Calculated properties

r2SCAN+SOC predicts that the Rh5In6 (001) surface (Immm) (thickness t = 13.6 Å) (remark: doubtful: it includes the strain energy of another functional's geometry) has a specific surface energy of 1.1 J/m2.